When the reaction Ga* + 3 F* + SiCl4(g) → Ga vacancy + GaF2Cl(g) + SiFCl3(g) at a top Ga atom (originally bonded to 6 F) on hexacoordinate site on the (01-12) face of GaF3 (2.01 nm² slab cell) is calculated with HSE06-D3(BJ)//r²SCAN+rVV10 (remark: r2SCAN+rVV10 missed its lab check on which materials etch), the total reaction energy per atom removed is 3.20 eV.

When the etch reaction Mo(s) + CO(g) → Mo(CO)(g) of solid Mo (space group Im-3m) is calculated with r²SCAN+rVV10, the total reaction energy per atom removed is 5.28 eV.

When the reaction Zn* + 2 F* + HCl(g) → Zn vacancy + ZnFCl(g) + HF(g) at a top Zn atom (originally bonded to 4 F and 1 O) on fluorinated wurtzite ZnO (10-10) surface with an F coverage of 11.9 nm⁻² (1.34 nm² slab cell) is calculated with RPBE//r²SCAN+rVV10 (remark: r2SCAN+rVV10 missed its lab check on which materials etch; the surface is metastable, as it has a lower form), the total reaction energy per atom removed is 0.78 eV.

When the etch reaction HfF4(s) + 3 CF3COOH(g) → HfF(CF3COO)3(g) + 3 HF(g) of HfF4 in its bulk form (space group C2/c) is calculated with rev-vdW-DF2//r²SCAN+rVV10 (remark: only r2SCAN+rVV10 has a lab check's verdict), the total reaction energy per atom removed is 2.64 eV.

We ran RPBE//r²SCAN+rVV10 on the reaction Hf* + 4 F* + 3 Zn(C2H5)2(g) → Hf vacancy + HfF(C2H5)3(g) + 3 ZnF(C2H5)(g) at a top Hf atom (originally bonded to 6 F) on a-HfF4 (1.39 nm² slab cell) (remark: r2SCAN+rVV10 missed its lab check on which materials etch; one site of one small amorphous model) and found that its total reaction energy per atom removed is 4.34 eV.

We ran RPBE//r²SCAN+rVV10 on the reaction Sc* + 3 F* + HI(g) → Sc vacancy + ScF2I(g) + HF(g) at a top Sc atom (originally bonded to 5 F) on ScF3(100) at its fivefold site (1.62 nm² slab cell) (remark: r2SCAN+rVV10 missed its lab check on which materials etch; the vacancy's form may be peculiar to r2SCAN+rVV10) and found that its total reaction energy per atom removed is 4.84 eV.

When the etch reaction MgCl2(s) + H(Me2amd)(g) → MgCl(Me2amd)(g) + HCl(g) (Me2amd = N,N'-dimethylacetamidinate) of MgCl2 in its bulk form (space group R-3m) is calculated with RPBE//r²SCAN+rVV10 (remark: only r2SCAN+rVV10 has a lab check's verdict), the total reaction energy per atom removed is 1.73 eV.

We ran HSE06-D3(BJ)//r²SCAN+rVV10 on the reaction La* + 3 F* + PMe3(g) → La vacancy + LaF3(PMe3)(g) at a top La atom (originally bonded to 9 F) on (0001)-oriented LaF3 surface (1.33 nm² slab cell) (remark: not checked against measurements) and found that its total reaction energy per atom removed is 4.94 eV.

We ran RPBE//r²SCAN+rVV10 on the etch reaction Cu(s) + Hhfac(g) + PMe3(g) → Cu(hfac)(PMe3)(g) + 0.5 H2(g) of solid Cu (space group Fm-3m) (remark: only r2SCAN+rVV10 has a lab check's verdict) and found that its total reaction energy per atom removed is -0.15 eV.

We ran r²SCAN+rVV10 on the reaction Al* + 3 F* + 2 Al(CH3)3(g) → Al vacancy + 3 AlF(CH3)2(g) at a top Al atom (originally bonded to 2 O and 2 F) on F-covered amorphous Al2O3 (7.2 F atoms/nm²) (1.11 nm² slab cell) (remark: this method missed its lab check on which materials etch; one patch of a glass that a learned potential made; the surface is metastable, as it has a lower form) and found that its total reaction energy per atom removed is 2.78 eV.

When the reaction Hf* + 4 F* + HCOOH(g) → Hf vacancy + HfF3(HCOO)(g) + HF(g) at a top Hf atom (originally bonded to already come out onto the surface, 6.3 Å from its site, and has 6 F) on fluorinated monoclinic HfO2(-111), with 18.3 F per nm² (in a rebuilt form of the surface, 1.31 nm² cell) is calculated with r²SCAN+rVV10 (remark: this method missed its lab check on which materials etch; the surface has many rebuilt forms, and lower ones may exist; the surface is metastable, as it has a lower form), the total reaction energy per atom removed is 3.03 eV.

We ran HSE06-D3(BJ)//r²SCAN+rVV10 on the reaction Al* + 3 F* + 3 SiH4(g) → Al vacancy + AlH3(g) + 3 SiH3F(g) at a top Al atom (originally bonded to 5 F) on a-AlF3 (1.39 nm² slab cell) (remark: r2SCAN+rVV10 missed its lab check on which materials etch; one site of one small amorphous model) and found that its total reaction energy per atom removed is 5.75 eV.

When the reaction Mg* + 2 CH3OH(g) → Mg vacancy holding 2 H + Mg(OCH3)2(g) at a top Mg atom (originally bonded to 5 O) on (100)-oriented MgO with a clean surface (1.41 nm² slab cell) is calculated with RPBE//r²SCAN+rVV10 (remark: r2SCAN+rVV10 missed its lab check on which materials etch), the total reaction energy per atom removed is 2.59 eV.

When the reaction Ca* + 2 F* + Hhfac(g) → Ca vacancy + CaF(hfac)(g) + HF(g) at a top Ca atom (originally bonded to 7 F) on CaF2(111) (1.52 nm² cell) is calculated with rev-vdW-DF2//r²SCAN+rVV10 (remark: r2SCAN+rVV10 missed its lab check on which materials etch), the total reaction energy per atom removed is 5.18 eV.

We ran HSE06-D3(BJ)//r²SCAN+rVV10 on the reaction Zr* + 4 F* + 2 CO(g) → Zr vacancy + ZrF4(CO)2(g) at a top Zr atom (originally bonded to 6 F) on β-ZrF4(-111) (1.80 nm² cell) (remark: not checked against measurements) and found that its total reaction energy per atom removed is 1.89 eV.

We ran rev-vdW-DF2//r²SCAN+rVV10 on the reaction Co* + H(Me2amd)(g) → Co(Me2amd)(g) + 0.5 H2(g) (Me2amd = N,N'-dimethylacetamidinate) at the added Co atom (originally bonded to 3 Co) on Co(0001) slab with an adatom (1.31 nm² slab cell) (remark: not checked against measurements) and found that its total reaction energy per atom removed is 2.83 eV.